According to HSE06, antimony incorporated on the silicon sublattice (Sb_Si) in HfSiO4 (hafnium orthosilicate) (I41/amd, tetragonal) (remark: a charge may not be stable; this method missed its lab check on levels) has an emission FWHM at room temperature for hole capture in charge state 0 of 0.83 eV. According to DD-RSH-CAM, magnesium incorporated on the aluminum sublattice (Mg_Al) in Al7InN8 (Cm, monoclinic) (an ordered alloy, on the 2a site with 4 N neighbours at a mean 1.91 Å) (remark: this method missed its lab check on levels) has a full width at half maximum of the emission band at room temperature for electron capture at charge 0 of 0.55 eV. At the DD-RSH-CAM level, cerium incorporated on the zinc sublattice (Ce_Zn) in ZnO (zinc(II) oxide) (remark: not checked against measurements) shows an emission FWHM at room temperature for hole capture in charge state +1 of 0.71 eV. According to DD-RSH-CAM, carbon incorporated on the oxygen sublattice (C_O) in HfZrO4 (hafnium zirconate) (P-1, triclinic) (an ordered alloy, on the 2i site with 1 Hf + 2 Zr + 1 O neighbours at a mean 2.20 Å) has a full width at half maximum of the emission band at room temperature for electron capture at charge +4 of 0.85 eV. According to HSE06, an interstitial tantalum atom (Ta_i) in cubic yttrium(III) oxide (Ia-3, cubic) (remark: a lower state may be missing; an unsure finite-size correction; a charge may not be stable; this method missed its lab check on levels) has an emission FWHM at room temperature for hole capture in charge state +4 of 0.69 eV. At the HSE06 level, niobium incorporated on the aluminum sublattice (Nb_Al) in AlAs (aluminium arsenide) shows a full width at half maximum of the emission band at room temperature for electron capture at charge +1 of 0.23 eV. According to DD-RSH-CAM, an interstitial titanium atom (Ti_i) in ferroelectric lithium metatantalate (remark: a lower state may be missing; the guest may have taken a host atom's site; this method missed its lab check on levels) has an emission FWHM at room temperature for hole capture in charge state +3 of 0.79 eV. According to HSE06, chlorine incorporated on the selenium sublattice (Cl_Se) in GeAsSe (Pnna, orthorhombic) (remark: a charge may not be stable; this method missed its lab check on levels) has an emission FWHM at room temperature for hole capture in charge state 0 of 0.43 eV. According to DD-RSH-CAM, titanium incorporated on the aluminum sublattice (Ti_Al) in CuAu-I AlGaAs2 (an ordered alloy) (remark: this method missed its lab check on levels) has an emission FWHM at room temperature for hole capture in charge state -1 of 0.20 eV. At the HSE06 level, vanadium (V, which isn't a vacancy) on Zr's site in ZrO2 (Pca21) (remark: this method missed its lab check on levels) shows a full width at half maximum of the emission band at room temperature for electron capture at charge 0 of 0.86 eV. At the DD-RSH-CAM level, beryllium incorporated on the carbon sublattice (Be_C) in 4H-carborundum (P63mc, hexagonal) (on the 2a site with 4 Si neighbours at a mean 1.89 Å) shows an emission FWHM at room temperature for hole capture in charge state -1 of 0.44 eV. At the HSE06 level, Cu on Ba's site in tetragonal BaTiO3 (P4mm) (remark: the perfect host is probably unstable at 0 K; this method missed its lab check on levels) shows a full width at half maximum of the emission band at room temperature for electron capture at charge +1 of 0.74 eV. According to DD-RSH-CAM, vanadium incorporated on the gallium sublattice in ZnInGaO4 (IGZO) (R3m, rhombohedral) (remark: this method missed its lab check on levels) has an emission FWHM at room temperature for hole capture in charge state 0 of 0.78 eV. According to DD-RSH-CAM, zirconium incorporated on the magnesium sublattice (Zr_Mg) in rutile magnesium difluoride (P42/mnm, tetragonal) has an emission FWHM at room temperature for hole capture in charge state +1 of 0.89 eV. According to DD-RSH-CAM, Mg on Y's site in YAG (Y3Al5O12) (Ia-3d) (remark: this method missed its lab check on levels) has a full width at half maximum of the emission band at room temperature for electron capture at charge 0 of 0.82 eV. According to DD-RSH-CAM, hafnium incorporated on the calcium sublattice (Hf_Ca) in alpha-calcium difluoride has an emission FWHM at room temperature for hole capture in charge state +1 of 0.81 eV. At the DD-RSH-CAM level, indium incorporated on the silicon sublattice (In_Si) in Si2CN4 (silicon carbodiimide nitride) (Aea2, orthorhombic) (remark: a lower state may be missing; this method missed its lab check on levels) shows a full width at half maximum of the emission band at room temperature for electron capture at charge 0 of 0.83 eV. According to DD-RSH-CAM, calcium incorporated on the tungsten sublattice (Ca_W) in 2H-tungsten disulphide (P63/mmc, hexagonal) has an emission FWHM at room temperature for hole capture in charge state -2 of 0.18 eV. According to HSE06, arsenic incorporated on the fluorine sublattice (As_F) in α-aluminum trifluoride (R-3c, rhombohedral) has an emission FWHM at room temperature for hole capture in charge state 0 of 0.80 eV. According to HSE06, molybdenum incorporated on the aluminum sublattice (Mo_Al) in sapphire (aluminium oxide) has a full width at half maximum of the emission band at room temperature for electron capture at charge +1 of 0.80 eV. According to DD-RSH-CAM, nickel incorporated on the aluminum sublattice (Ni_Al) in Al7GaN8 (Cm, monoclinic) (an ordered alloy, on the 2a site with 4 N neighbours at a mean 1.90 Å) (remark: this method missed its lab check on levels) has a full width at half maximum of the emission band at room temperature for electron capture at charge 0 of 0.66 eV. According to DD-RSH-CAM, Nb on Hf's site in monoclinic HfO2 (P21/c) (remark: this method missed its lab check on levels) has an emission FWHM at room temperature for hole capture in charge state 0 of 0.70 eV. At the DD-RSH-CAM level, Si on N's site in wurtzite GaN (P63mc) (remark: this method missed its lab check on levels) shows an emission FWHM at room temperature for hole capture in charge state -1 of 0.46 eV. According to HSE06, titanium incorporated on the zinc sublattice (Ti_Zn) in ZnTe (zinc telluride) (remark: this method missed its lab check on levels) has a full width at half maximum of the emission band at room temperature for electron capture at charge +1 of 0.25 eV.